First-principles data

Compound & Space group & System & Method & Remark & Result \\
\hline
gas-phase ion-pair formation e⁻ + SiMe2(iBu) → SiMe2⁻ + iBu⁺ (rearranged) + e⁻ & - & - & CCSD(T)//ωB97X-D3(BJ) & not checked against measurements & thermochemical onset at 0 K 8.69 eV \\
cubic CoSi$_2$ & Fm$\bar{3}$m & freestanding (111) thin film (t = 0.92 nm), 9 atomic layers, Si termination top and bottom, bulk-truncated d$_{12}$(Si–Co) = 0.77 Å & r2SCAN & - & relaxed interlayer spacing d_1,2 (layers numbered from the top) 0.655 Å; relaxed interlayer spacing d_2,3 (layers numbered from the top) 0.795 Å; relaxed interlayer spacing d_3,4 (layers numbered from the top) 1.500 Å \\
4H-CSi & P6$_3$mc & titanium-for-silicon substitution next to a missing carbon atom, 4H polytype, charge -1, spin 1/2, on the hexagonal site of C and the quasi-cubic site of Si, about Cs symmetry, nucleus: C with 4 Si at 1.88 to 1.90 Å, 6.33 Å from the atom with the most spin, mean of 2 alike & r2SCAN on HSE06 geometries & in a test radical the isotropic part was over 25% off the all-electron value & carbon-13 contact hyperfine coupling 7.58 MHz; dipolar ¹³C hyperfine coupling constant T (A∥ = a$_{iso}$ + 2T) 0.90 MHz \\
ligand exchange reaction [TiOCl$_2$(OH)$_2$]²⁻ + Cl⁻ + H⁺ → [TiOCl$_3$(OH)]²⁻ + H$_2$O in water & - & - & PBE0-D3(BJ)/SMD//B3LYP-D4 with no outer waters and a literature proton hydration energy & not checked against measurements, and ωB97M-V/SMD's mean absolute error on binding constants is 8.1 log units & log10 equilibrium constant (25 °C) 11.9 \\